Simulation summary

amorphous InGaZnO4 with a low mass density of 5.24 g cm⁻³, In atom (neighbours O at 2.05, 2.06, 2.12, 2.16 and 2.20 Å; nearest metal Zn at 3.10 Å; 5.12 Å from the defect) at an O vacancy (charge +1; the missing O was bonded to 1 Ga and 2 Zn; nearest metals Ga at 1.5 Å, Zn at 1.8 Å, Zn at 2.1 Å, Zn at 3.4 Å and Ga at 3.6 Å); LAK on r²SCAN geometries (remark: not checked against measurements; a learned potential made the glass; the isotropic part lacks core polarization; this form is never the stable one in HSE06); isotropic ¹¹⁵In hyperfine coupling: 81.0 MHz; principal ¹¹⁵In hyperfine value (smallest in size): 78.0 MHz; principal ¹¹⁵In hyperfine value (middle in size): 79.0 MHz; principal ¹¹⁵In hyperfine value (largest in size): 86.0 MHz